First-principles data

compound, symmetry, case, theory, DOS within ~0.4 eV of E_F [states/eV per atom], largest local magnetic moment (spin contribution) [μB]
Eu2Rh2Al8SiGe3, I4mm, at 16 GPa, GGA-PBEsol, 0.522, 6.489